At the DFT (r2SCAN) level, Au1 Ga4 Zn1 (P222) shows a states at the Fermi level of 0.31 per eV per atom. According to DFT (r2SCAN), As2 Ni1 Zr3 (Pnma) has a states at the Fermi level of 0.53 per eV per atom. At the DFT (r2SCAN) level, B2 La2 N3 Ni2 Y1 (I4/mmm) shows a states at the Fermi level of 0.48 per eV per atom. According to DFT (r2SCAN), In5 La1 Pt2 (Immm) has a states at the Fermi level of 0.33 per eV per atom. According to DFT (r2SCAN), Er2RuIn (P4/mmm) has a states at the Fermi level of 0.36 per eV per atom. At the DFT (r2SCAN) level, Rh3 Zn5 (Cmmm) shows a states at the Fermi level of 0.25 per eV per atom. According to DFT (r2SCAN), Cu4 Pt3 Zn1 (Immm) has a states at the Fermi level of 0.33 per eV per atom. According to DFT (r2SCAN), Al1 V11 (Immm) has a states at the Fermi level of 1.25 per eV per atom.